Calculations on intermetallic Hf5CuZn4 (P4/mmm) with LDA yield a calculated band gap of 0.00 eV.

Calculations on Al3Sc6InGa2N12 (P-1) with rev-vdW-DF2 (remark: doubtful: the cell isn't fully relaxed) yield a calculated band gap of 1.30 eV.

Calculations on an ultrathin sheet of Sn3S3Se2Te (Cm) (1 monolayer) with HSE06+D3 yield a calculated band gap of 0.74 eV.

With PBEsol+SOC, we obtain for gallium iron nitride (GaFeN2) (P-4m2) a calculated band gap of 0.00 eV.

Calculations on Ni2Al3 (I4/mmm) with HSE06 yield a calculated band gap of 0.00 eV.

Calculations on a (110) film of Fe4CoAl (about 8 Å thick) with HSE06 yield a calculated band gap of 0.00 eV.

Calculations on an ultrathin sheet of AsSe2 (C2/m) (layer count 3) with HSE06+D3 yield a calculated band gap of 1.20 eV.

With HISS, we obtain for the (010) surface of NbVC (C2/m) (4.5 Å film) a calculated band gap of 0.00 eV.

With r2SCAN, we obtain for a (010) surface slab of intermetallic Ca3PdCu (thickness t ≈ 8 Å (ordered-cell indices), Ba substitution at the outermost Ca sites) a calculated band gap of 0.00 eV.

Calculations on the (10-10) surface of BaPd2Ga (R-3m) (7.6 Å film) with HSE06 yield a calculated band gap of 0.00 eV.

Calculations on SnPbSeTe (C2) with HSE06 yield a calculated band gap of 0.34 eV.

Calculations on a (100) surface slab of intermetallic Au2InSn (thickness ≈ 8 Å, indexed as {11-20} in the underlying hexagonal cell, Bi substituted for the outermost In) with HSE06 yield a calculated band gap of 0.00 eV.

With PBEsol, we obtain for intermetallic TiV3(100) (P4/nmm) (slab thickness = 7.5 Å) a calculated band gap of 0.00 eV.

With HSE06, we obtain for the (11-20) surface of MgCN2 (P63/mmc) (8.1 Å film) a calculated band gap of 4.28 eV.

Calculations on the (110) surface of Hf2RhZn (P4/mmm) (11.6 Å film) with HSE06 yield a calculated band gap of 0.00 eV.

With r²SCAN50, we obtain for Bi3GaS3TeSe2 (Pm) a calculated band gap of 3.08 eV.